Simulation summary

HSE gives delafossite YCuO2 (space group R-3m) (+1.2% biaxial strain in the (10-10) plane) an out-of-plane strain ε⊥ for the (10-10) orientation of -0.945 %.

r²SCAN gives TaHfC2 (space group R-3m, rhombohedral) (-1% (10-10) biaxial strain) an out-of-plane strain ε⊥ for the (10-10) orientation of 0.560 %.

r²SCAN predicts that CrB2 (space group R-3m, rhombohedral) (+2.4% (10-10) biaxial strain) has an out-of-plane strain ε⊥ for the (10-10) orientation of -0.940 %.

GGA-PBEsol predicts that NdKO2 (space group R-3m, rhombohedral) (+1% (10-10) biaxial strain) has an out-of-plane strain ε⊥ for the (10-10) orientation of -0.442 %.

r²SCAN predicts that Cu3Mg2SbO6 (space group R-3c, rhombohedral) (-2.4% (10-10) biaxial strain) has an out-of-plane strain ε⊥ for the (10-10) orientation of 1.965 %.

GGA-PBEsol gives PrRbSe2 (space group R-3m, rhombohedral) (+1.6% (10-10) biaxial strain) an out-of-plane strain ε⊥ for the (10-10) orientation of -0.794 %.

r²SCAN predicts that Sc3S2 (space group R-3m, rhombohedral) (-4.5% (10-10) biaxial strain) has an out-of-plane strain ε⊥ for the (10-10) orientation of 3.551 %.

r²SCAN gives Zr2Al4C5 (space group R-3m, rhombohedral) (+0.75% (10-10) biaxial strain) an out-of-plane strain ε⊥ for the (10-10) orientation of -0.381 %.